{"formula": "unsupported 8-cation-layer (101) slab cleaved from ferroelectric o-Hf0.5Zr0.5O2 (Pca21)", "case": "polar axis c, Hf and Zr in alternate planes, at -3% biaxial strain, with 1 × (OH⁻ added on the positive face and H⁺ added on the negative face) per 35 Å² cell", "xc": "r²SCAN+rVV10", "remark": "not checked against measurements; sensitive to the arrangement of H", "electron potential energy in vacuum outside the positive polar surface minus that outside the negative one [eV]": 0.00}